Simulation summary

Compound & Space group & Method & Formation energy referenced to the I-42m phases of Zr3GeO8 and Hf3GeO8 [meV per atom] \\
\hline
tetragonal HfZr2GeO8 & I-42m, No. 121 & AM05 & -0.859 \\